Calculated properties

Task: estimate the PBEsol result for SrAg2Te2 (I4/mmm).
Answer: bulk modulus 50 GPa

Task: estimate the PET-OMat-S (machine-learned potential) result for Mg2Sc2Cu (I4/mmm).
Answer: bulk modulus 51 GPa

Task: estimate the HSE06 result for Sr2Ca3Ni2 (C2/m).
Answer: bulk modulus 22 GPa

Q: What does r2SCAN give for Ca2Cu2Cr2TeS5 (Pm)?
A: The bulk modulus is 64 GPa.

Q: What does PET-OMat-S (machine-learned potential) give for Ag2CuSnTe4 (Aem2)?
A: The bulk modulus is 41 GPa.

Task: estimate the PET-OMAD-S (machine-learned potential) result for Ti5W4 (I4/mmm).
Answer: bulk modulus 154 GPa

Task: estimate the MACE-MPA-0 (machine-learned potential) result for VWFe (P4/nmm).
Answer: bulk modulus 247 GPa

Task: estimate the PBEsol+D3(BJ) result for SiSe2 (silicon(IV) selenide) (P-3m1).
Answer: bulk modulus 54 GPa